{"formula": "orthorhombic BaPd5Ga2", "sg": "Immm", "case": "Cd(Pd) (9-fold site), 1 in 20", "xc": "r²SCAN", "lattice constant a [Å]": 4.060, "lattice constant b [Å]": 7.189, "lattice constant c [Å]": 10.30, "mean distance from the doped site to its 9 nearest neighbours [Å]": 2.860, "change in volume per atom [%]": 1.391}
{"formula": "trigonal LuAgTe2", "sg": "P-3m1", "xc": "rev-vdW-DF2", "energy of formation [eV/atom]": -0.84}
{"formula": "Li2HfCl6", "sg": "R-3", "case": "sheet, 1 layer", "xc": "HSE06+D3", "mean distance to the nearest neighbour [Å]": 2.472, "height between the outermost atoms [Å]": 2.774, "lattice constant a [Å]": 6.324}
{"formula": "trigonal Sc2HfN3", "sg": "P-3m1", "case": "V(Hf)^{0}, 24-atom cell, from the pure elements", "xc": "r²SCAN", "defect formation energy [eV]": 5.07}